At the r2SCAN level, interstitial H in diamond-cubic Ge [Fd-3m] (charge +1) (remark: rough, as an atom is too loosely held to be harmonic) shows a H–Ge stretching force constant for the 2 nearest Ge neighbors of 5.6 eV/Å² and a H–Ge stretching force constant for the 3rd to 8th nearest Ge atoms of 0.4 eV/Å².